Compound & Case & Method & Local magnetic moment in the atomic spheres of the O at 4.82 fs [μ_B] & Local magnetic moment in the atomic spheres of the O at 10.41 fs [μ_B] & Local magnetic moment in the atomic spheres of the O at 16.16 fs [μ_B] & Local magnetic moment in the atomic spheres of the O at 24.59 fs [μ_B] & Local magnetic moment in the atomic spheres of the O at 34.21 fs [μ_B] & Local magnetic moment in the atomic spheres of the O at 44.91 fs [μ_B] \\
\hline
clean (-111) surface of monoclinic HfO2 & recoil ejection of O from the surface, single trajectory, topmost O bonded to 2 Hf atoms of the slab and given 10.97 eV of kinetic energy along the outward normal, 1.31 nm² supercell, T = 0 K & r2SCAN molecular dynamics & 0.00 & 0.00 & 0.63 & 1.00 & 1.08 & 1.16 \\